Simulation summary

Task: estimate the r²SCAN shifted to the HSE06 gap result for AgBi2CuO2S2 (space group P-4m2).
Answer: long-wavelength index of refraction 2.98, high-frequency dielectric constant 8.90, index of refraction n for 589 nm light 3.35, birefringence Δn at long wavelengths 0.106, birefringence at a wavelength of 589 nm 0.092 and lowest photon energy with direct absorption coefficient α_dir ≥ 1 μm⁻¹ 1.72 eV

Q: What does r²SCAN shifted to the HSE06 gap give for SrNb(PO4)2 (space group C2/m)?
A: The n (λ = 589 nm, E at 24° to c) is 1.74, the n (λ = 589 nm, E at 8° to b) is 1.77 and the index of refraction at 589 nm along a principal axis tilted 28° from a is 1.81.

Q: What does r²SCAN+rVV10 shifted to the HSE06 gap give for C3H10ClNO3 (space group P212121)?
A: The lowest photon energy with direct absorption coefficient α_dir ≥ 1 μm⁻¹ is 6.89 eV, the calculated E_onset − E_g is 0.07 eV, the lowest photon energy with direct absorption coefficient α_dir ≥ 10 μm⁻¹ is 7.33 eV, the absorption coefficient at 589 nm from direct transitions is 0.00 per μm and the photovoltaic efficiency limit of a 0.5 μm film from direct optical transitions is 0.0 %.

Q: What does HSE06 give for β-anhydrous magnesium sulfate?
A: The calculated direct band gap is 8.02 eV and the calculated E_g (with SOC) is 8.01 eV.

Q: What does r²SCAN + SOC give for C14H13NO6 (space group P-1)?
A: The spin splitting of the valence band is 0.00 meV, the spin-splitting parameter α of the valence band is 0.00 eV Å, the conduction-electron spin splitting is 0.00 meV and the conduction-band spin-splitting constant α is 0.00 eV Å.

Q: What does r2SCAN give for Pt7Ga (space group Fm-3m)?
A: The shear elastic modulus is 57.8 GPa, the Young's modulus (Y) is 161 GPa, the Poisson's ratio (μ) is 0.39, the volumetric mass density is 19.7 g/cm³, the bulk modulus is 255 GPa and the universal anisotropy is 0.12.

Q: What does r2SCAN give for Ag2CuP4O12 (space group C2/c)?
A: The band gap pressure coefficient is 2.7 meV/GPa, the calculated volumetric deformation potential of the energy gap is -0.11 eV, the calculated direct-gap volume deformation potential a_V is -0.17 eV, the slope of ln(magnetic moment) vs. ln(volume) is 0.01 and the bulk modulus is 41.1 GPa.

Q: What does r2SCAN give for CuZnRhO4 (space group Imma)?
A: The compression modulus is 188 GPa.

Task: estimate the r²SCAN+rVV10 result for C14H14B2N2O12Pt (space group P-1).
Answer: energy offset between the first and second valence bands 0.39 eV

Task: estimate the r²SCAN+U result for Ba4FeIr2O10 (space group Cmc21).
Answer: local magnetic moment on Fe 3.73 μ_B

Task: estimate the r²SCAN+rVV10 shifted to the HSE06 gap result for Lu2PoS2 (space group Immm).
Answer: long-wavelength index of refraction 2.66, high-frequency dielectric constant 7.08, index of refraction n for 589 nm light 3.01, birefringence Δn at long wavelengths 0.378, birefringence at a wavelength of 589 nm 0.650 and lowest photon energy with direct absorption coefficient α_dir ≥ 1 μm⁻¹ 2.40 eV

Q: What does r2SCAN give for SrAu8Bi3 (space group R3m)?
A: The mean atoms-in-molecules (AIM) basin volume for Sr is 17.7 Å³, the mean atoms-in-molecules (AIM) basin volume for Au is 21.1 Å³ and the mean atoms-in-molecules (AIM) basin volume for Bi is 25.4 Å³.

Q: What does r²SCAN+rVV10 give for LiHg2GaCl4 (space group Fddd)?
A: The V_zz(Li) is -0.044 ×10²¹ V/m², the η_Q(Li) is 0.43, the absolute value of eQV_zz/h at the lithium nucleus is 0.042 MHz, the highest-frequency Li NQR line is 0.022 MHz, the V_zz(Ga) is -3.08 ×10²¹ V/m² and the η_Q(Ga) is 0.69.

Q: What does r2SCAN give for Pd2AuTe3 (space group P-3m1)?
A: The V/N is 23.6 A^3/atom.

Q: What does r2SCAN give for Sr2Ni5Ga4 (space group Fmmm)?
A: The Fermi-level density of states is 0.52 per eV per atom.

Q: What does r2SCAN give for CaYIr4Ge4 (space group P4/mmm)?
A: The dip position in the reflection spectrum is 440 nm and the reflectance at the dip minimum is 37 %.